Computed values

We ran r2SCAN+rVV10 on an m-ZrO₂ (110) slab in vacuum (P21/c, 8 cation layers) (at +1.5% biaxial strain, bare) (remark: not checked against measurements) and found that its E_surf (mean of both faces, relative to the equally strained crystal) is 1.65 J/m2, its energy relative to the unstrained bulk monoclinic (P21/c) phase is 527.5 meV per cation, its bulk energy change from the unstrained monoclinic (P21/c) phase to the parent crystal at the slab's strain is 15.4 meV per cation and its absolute difference in E_vac between the top and bottom surfaces is 0.00 eV.
When an m-Hf₀.₅Zr₀.₅O₂ (1̄11) slab in vacuum (P21/c, 3 cation layers) (Hf and Zr in alternate planes, bare) is calculated with one-shot HSE06 on r2SCAN+rVV10 orbitals and geometries (remark: not checked against measurements), the E_surf (mean of both faces) is 1.09 J/m2 and the ΔE_tot w.r.t. the bulk P21/c phase is 496.8 meV per cation.